Calculated properties

## Ru/AlP(110) metal-semiconductor junction
r2SCAN results
γ_int: 1.17 J/m^2

## YB2/β-Ga2O3(010) metal-semiconductor junction
r2SCAN results
γ_int: -2.42 J/m^2

## WRh3 on AlGaN2(10-10)
r2SCAN results
γ_int: 2.22 J/m^2

## TaPd3/6H-SiC(0001) metal-semiconductor junction
r2SCAN results
γ_int: 1.30 J/m^2

## YAu/O-terminated diamond(100) metal-semiconductor junction
r2SCAN results
γ_int: -6.96 J/m^2

## TiAl/SiGe(100) metal-semiconductor junction
r2SCAN results
γ_int: 0.45 J/m^2

## NbO on In2AsP(001)
r2SCAN results
γ_int: 0.01 J/m^2

## WB2/α-Ga2O3(0001) metal-semiconductor junction
r2SCAN results
γ_int: 0.71 J/m^2